{"formula": "HfSiC2", "sg": "P63mc", "case": "+0.8% biaxial strain in the (0001) plane", "xc": "DFT-PBE", "remark": "doubtful", "m_h* (harmonic average over directions) [m0]": 1.457}
{"formula": "SnGeSi₁₀", "sg": "Cm", "case": "-3% biaxial strain in the (100) plane, other dimensions held", "xc": "DFT (r2SCAN)", "m_h* (harmonic average over directions) [m0]": 0.213, "E_strained − E_unstrained [meV per atom]": 29.26, "⟨σ_∥⟩ (tension positive) [GPa]": -7.762}
{"formula": "Cd₃ZnSe₂Te₂", "sg": "P3m1", "xc": "DFT (r2SCAN)", "m_h* (harmonic average over directions) [m0]": 0.254, "Voigt–Reuss–Hill shear modulus [GPa]": 14.88, "E_Hill [GPa]": 40.28, "elastic stiffness coefficient c11 [GPa]": 63.80, "elastic stiffness coefficient c12 [GPa]": 36.12}
{"formula": "ordered InSe₀.₅S₀.₅", "sg": "P6̄m2", "case": "-0.8% biaxial strain in the (0001) plane", "xc": "PBE+D3", "m_h* (harmonic average over directions) [m0]": 0.186, "E_strained − E_unstrained [meV per atom]": 0.988, "⟨σ_∥⟩ (tension positive) [GPa]": -0.640}
{"formula": "CaSO₄", "sg": "F4̄3m", "case": "+2% uniaxial strain along [111]", "xc": "DFT (r2SCAN)", "remark": "doubtful", "m_h* (harmonic average over directions) [m0]": 4.046}
{"formula": "Ba₂YTaF₁₂", "sg": "C222", "case": "+2% uniaxial strain along [010]", "xc": "DFT-PBEsol", "remark": "doubtful: the differences between the cells may be largely numerical noise or rounding", "m_h* (harmonic average over directions) [m0]": 5.334}
{"formula": "alpha-NaVO₃", "sg": "C2/c", "case": "-1% biaxial strain in the (001) plane", "xc": "DFT-PBE", "remark": "doubtful", "m_h* (harmonic average over directions) [m0]": 4.828}
{"formula": "CdMgGa₄O₈", "sg": "F4̄3m", "xc": "DFT-PBEsol", "remark": "doubtful", "m_h* (harmonic average over directions) [m0]": 3.594}
{"formula": "SnO₂", "sg": "P4₂/nmc", "xc": "DFT (LDA)", "m_h* (harmonic average over directions) [m0]": 1.016}
{"formula": "Cu₆Hg₃As₄S₁₂", "sg": "R3", "xc": "DFT (r2SCAN)", "m_h* (harmonic average over directions) [m0]": 0.290}
{"formula": "InGaAlN3", "sg": "P3m1", "case": "-1.5% biaxial strain in the (0001) plane", "xc": "DFT (LDA)", "m_h* (harmonic average over directions) [m0]": 0.395}
{"formula": "HfZrTi₂O₈", "sg": "Cm", "case": "+3.38% shear strain between [010] and [100]", "xc": "GLLB-SC", "remark": "doubtful", "m_h* (harmonic average over directions) [m0]": 6.164}
{"formula": "LaOI", "sg": "P4/nmm", "xc": "DFT-PBE", "m_h* (harmonic average over directions) [m0]": 0.673}
{"formula": "B₆N₅P", "sg": "R3", "case": "-3.6% biaxial strain in the (0001) plane", "xc": "DFT-PBE", "m_h* (harmonic average over directions) [m0]": 0.753}
{"formula": "Ag₂H₆SeSO₁₀", "sg": "P1", "case": "on the lattice of Na2H6SeSO10", "xc": "DFT-PBEsol", "remark": "doubtful", "m_h* (harmonic average over directions) [m0]": 3.635}
{"formula": "LiBiO₂", "sg": "P4mm", "xc": "PBE+D3(BJ)", "m_h* (harmonic average over directions) [m0]": 0.724}
{"formula": "HfSi4C5", "sg": "I-4", "xc": "GFN1-xTB (tight binding)", "remark": "doubtful", "m_h* (harmonic average over directions) [m0]": 5.900}
{"formula": "Li₂TaNbO₆", "sg": "R3̄", "xc": "DFT (LDA)", "m_h* (harmonic average over directions) [m0]": 1.652}
{"formula": "Ga₂AlBN₄", "sg": "Pm", "xc": "DFT-PBEsol", "remark": "doubtful", "m_h* (harmonic average over directions) [m0]": 0.563}
{"formula": "Mg₃Cd₂Zn₃O₈", "sg": "P3m1", "xc": "DFT-PBE", "m_h* (harmonic average over directions) [m0]": 0.746}
{"formula": "rhombohedral BaTiO3", "sg": "R3m", "case": "+3% uniaxial strain along [0001], other dimensions held", "xc": "PW91", "remark": "doubtful", "m_h* (harmonic average over directions) [m0]": 1.259}
{"formula": "ordered KCl₀.₅Br₀.₅", "sg": "C2/m", "case": "+4.5% shear strain between [100] and [010]", "xc": "DFT-PBEsol", "m_h* (harmonic average over directions) [m0]": 1.543, "E_strained − E_unstrained [meV per atom]": 3.126, "τ [GPa]": 0.681}
{"formula": "K2NiF4-type Ca2SiO4", "sg": "I4/mmm", "xc": "DFT-PBEsol", "m_h* (harmonic average over directions) [m0]": 1.114}
{"formula": "Li6SbBi", "sg": "R-3m", "case": "+1% biaxial strain in the (0001) plane, other dimensions held", "xc": "DFT-PBE", "m_h* (harmonic average over directions) [m0]": 0.206, "E_strained − E_unstrained [meV per atom]": 1.034, "⟨σ_∥⟩ (tension positive) [GPa]": 0.869}
{"formula": "LiNbO3-type ZnGeO₃", "case": "+2% biaxial strain in the (0001) plane", "xc": "DFT-PBEsol", "m_h* (harmonic average over directions) [m0]": 3.479, "E_strained − E_unstrained [meV per atom]": 10.32, "⟨σ_∥⟩ (tension positive) [GPa]": 8.736}
{"formula": "Mg6O5S", "sg": "P2/m", "case": "-2.25% uniaxial strain along [010], other dimensions held", "xc": "DFT (LDA)", "remark": "doubtful", "m_h* (harmonic average over directions) [m0]": 0.517}
{"formula": "RbAgAu6S4", "sg": "Cm", "case": "-2% uniaxial strain along [010]", "xc": "DFT-PBE", "remark": "doubtful", "m_h* (harmonic average over directions) [m0]": 0.646}
{"formula": "h-BN", "sg": "P63/mmc", "case": "-3% biaxial strain in the (0001) plane", "xc": "SCAN", "remark": "doubtful", "m_h* (harmonic average over directions) [m0]": 0.923}
{"formula": "calcite-type NiCO₃", "case": "+2% uniaxial strain along [11-20]", "xc": "DFT-PBEsol", "remark": "doubtful", "m_h* (harmonic average over directions) [m0]": 2.938}
{"formula": "Pb₂TiSnO₆", "sg": "Pmm2", "xc": "DFT (r2SCAN)", "m_h* (harmonic average over directions) [m0]": 0.639}
{"formula": "o-HfO₂", "sg": "Pca2₁", "xc": "DFT-PBE", "m_h* (harmonic average over directions) [m0]": 1.943}
{"formula": "Pb₂AlTaO₆", "sg": "Fm3̄m", "xc": "DFT-PBEsol", "m_h* (harmonic average over directions) [m0]": 0.430, "Voigt–Reuss–Hill shear modulus [GPa]": 97.97, "E_Hill [GPa]": 250.5, "elastic stiffness coefficient c11 [GPa]": 297.9, "elastic stiffness coefficient c12 [GPa]": 133.9}